zero-bias MIM junction of FE HfO2(111) (Pca2_1) with Ru(0001) on both sides, 6 cation planes thick, hcp Ru strained to fit the film, abrupt single-domain model, polarization counted from cubic fluorite, with 1/2 O removed for each outermost cation at its top interface, polarized away from the top interface | RPBE on r2SCAN+rVV10 geometries (remark: the same calculation in HSE06 missed its lab check) | electron barrier (interface that the polarization points away from): 1.78 eV | electron barrier (interface that the polarization points toward): 2.15 eV | hole barrier (interface that the polarization points away from): 2.76 eV | hole barrier (interface that the polarization points toward): 2.40 eV
metal-ferroelectric-metal stack of (111)-oriented Pca2_1 Hf0.5Zr0.5O2 and Ir(111) electrodes at zero bias, 6 cation planes thick, ordered alloy, fcc Ir strained to fit the film, abrupt single-domain model, polarization counted from cubic fluorite, with 1/2 O removed and 1/2 F added for each outermost cation at its top interface, polarized toward the top interface | PBEsol on r2SCAN+rVV10 geometries (remark: the same calculation in HSE06 missed its lab check) | electron barrier (interface that the polarization points away from): 1.79 eV | electron barrier (interface that the polarization points toward): 1.76 eV | hole barrier (interface that the polarization points away from): 2.20 eV | hole barrier (interface that the polarization points toward): 2.23 eV
zero-bias MIM junction of FE HfO2(001) (Pca2_1) with Cr(110) on both sides, 8 cation layers thick, bcc Cr strained to match the film, single domain with abrupt interfaces, polarization relative to cubic fluorite | RPBE on r2SCAN+rVV10 geometries (remark: the same calculation in HSE06 missed its lab check; the electrode is strained by up to 5.4%; sensitive to spin) | electron barrier (interface that the polarization points away from): 1.53 eV | electron barrier (interface that the polarization points toward): 1.69 eV | hole barrier (interface that the polarization points away from): 3.04 eV | hole barrier (interface that the polarization points toward): 2.88 eV
zero-bias MIM junction of FE ZrO2(001) (Pca2_1) with W(110) on both sides, 8 cation planes thick, bcc W strained to fit the film, abrupt single-domain model, polarization counted from cubic fluorite, with 1/2 O removed for each outermost cation at its top interface, polarized away from the top interface | HSE06 band edges on the r2SCAN+rVV10 line-up (remark: this method missed its lab check) | electron barrier (interface that the polarization points away from): 1.79 eV | electron barrier (interface that the polarization points toward): 2.30 eV | hole barrier (interface that the polarization points away from): 3.76 eV | hole barrier (interface that the polarization points toward): 3.25 eV
zero-bias MIM junction of FE HfO2(001) (Pca2_1) with W(110) on both sides, 8 cation planes thick, bcc W strained to fit the film, abrupt single-domain model, polarization counted from cubic fluorite, with 1 O removed for each outermost cation at its top interface, polarized toward the top interface | HSE06 band edges on the r2SCAN+rVV10 line-up (remark: this method missed its lab check) | electron barrier (interface that the polarization points away from): 2.06 eV | electron barrier (interface that the polarization points toward): 1.11 eV | hole barrier (interface that the polarization points away from): 4.03 eV | hole barrier (interface that the polarization points toward): 4.98 eV
a shorted capacitor of wurtzite Al0.67Sc0.33N (0001) between Ti-ended TiN(111) electrodes, 8 cation planes thick, ordered alloy with zigzag chains of the rarer cation, rock-salt TiN strained to fit the film, single domain, with Ga in place of all the outermost cations at its top interface, polarized away from the top interface | r2SCAN+rVV10 (remark: the same calculation in HSE06 missed its lab check; the electrode is strained by up to 5.6%; an interface reacted; carriers spilled into the film in r2SCAN+rVV10, so barriers and fields reflect a pinned band edge, not the interface) | electron barrier (interface that the polarization points away from): -0.76 eV | electron barrier (interface that the polarization points toward): 1.87 eV | hole barrier (interface that the polarization points away from): 4.36 eV | hole barrier (interface that the polarization points toward): 1.73 eV
short-circuited TiN(111)/Hf0.5Zr0.5O2(001)/TiN(111) capacitor with a polar Pca2_1 film and N-terminated electrodes, 8 cation planes thick, ordered alloy, rock-salt TiN strained to fit the film, abrupt single-domain model, polarization counted from cubic fluorite, with 1 O removed for each outermost cation at its top interface, polarized toward the top interface | r2SCAN+rVV10 (remark: the same calculation in HSE06 missed its lab check; an electrode reconstructed) | electron barrier (interface that the polarization points away from): 1.45 eV | electron barrier (interface that the polarization points toward): 0.56 eV | hole barrier (interface that the polarization points away from): 3.11 eV | hole barrier (interface that the polarization points toward): 4.00 eV
short-circuited SrRuO3/PbTiO3/SrRuO3 (001) capacitor with a tetragonal P4mm film and SrO-terminated electrodes, TiO2-terminated film of 17 cation planes between cubic perovskite SrRuO3 electrodes strained to fit it, abrupt single-domain, a full Nb layer substituting the film's top terminal cations, P pointing toward the bottom electrode | spin-polarized r2SCAN+rVV10 on geometries relaxed without spin (remark: the same calculation in HSE06 missed its lab check; sensitive to the k-mesh; carriers spilled into the film in r2SCAN+rVV10, so barriers and fields reflect a pinned band edge, not the interface; electrons in the film probably pin an interface's barrier) | electron barrier (interface that the polarization points away from): 0.22 eV | electron barrier (interface that the polarization points toward): -0.27 eV | hole barrier (interface that the polarization points away from): 1.78 eV | hole barrier (interface that the polarization points toward): 2.27 eV
zero-bias MIM junction of FE Hf0.5Zr0.5O2(001) (Pca2_1) with W(110) on both sides, 8 cation monolayers, chemically ordered alloy, epitaxially strained bcc W, ideal abrupt monodomain, nonpolar reference cubic fluorite, Ru substituted for the electrode metal in the plane next to the film at the top interface, P pointing into the top interface | r2SCAN+rVV10 (remark: the same calculation in HSE06 missed its lab check; an electrode reconstructed) | electron barrier (interface that the polarization points away from): 1.62 eV | electron barrier (interface that the polarization points toward): 2.47 eV | hole barrier (interface that the polarization points away from): 3.01 eV | hole barrier (interface that the polarization points toward): 2.16 eV
a shorted capacitor of polar (Pca21) Hf0.5Zr0.5O2 (111) between Pt(111) electrodes, 6 cation planes thick, ordered alloy, fcc Pt strained to fit the film, abrupt single-domain model, polarization counted from cubic fluorite, with 1 O removed for each outermost cation at its top interface, polarized away from the top interface | LDA on r2SCAN+rVV10 geometries (remark: the same calculation in HSE06 missed its lab check) | electron barrier (interface that the polarization points away from): 1.36 eV | electron barrier (interface that the polarization points toward): 2.02 eV | hole barrier (interface that the polarization points away from): 2.64 eV | hole barrier (interface that the polarization points toward): 1.98 eV
a shorted capacitor of polar (Pca21) Hf0.5Zr0.5O2 (001) between RuAl(110) electrodes, 8 cation planes thick, ordered alloy, CsCl-type RuAl strained to fit the film, abrupt single-domain model, polarization counted from cubic fluorite, with 1/2 O added and 1/2 H added for each outermost cation at its top interface, polarized toward the top interface | LDA on r2SCAN+rVV10 geometries (remark: the same calculation in HSE06 missed its lab check) | electron barrier (interface that the polarization points away from): 1.33 eV | electron barrier (interface that the polarization points toward): 1.58 eV | hole barrier (interface that the polarization points away from): 2.66 eV | hole barrier (interface that the polarization points toward): 2.40 eV
FE PbZr0.5Ti0.5O3 (tetragonal, P4mm, (001) orientation) between the Ni-terminated faces of two NiAl(001) electrodes shorted together, 16 cation planes thick, ending in (Zr,Ti)O2 below and PbO above, ordered alloy, CsCl-type NiAl strained to fit the film, abrupt single-domain model, polarized toward the top interface | PBEsol on r2SCAN+rVV10 geometries (remark: the same calculation in HSE06 missed its lab check) | electron barrier (interface that the polarization points away from): 1.16 eV | electron barrier (interface that the polarization points toward): 0.55 eV | hole barrier (interface that the polarization points away from): 1.24 eV | hole barrier (interface that the polarization points toward): 1.85 eV